Calculated properties

RbUTiO5 (C2/c) / r²SCAN+U / net spin moment 0.0 Bohr magnetons per atom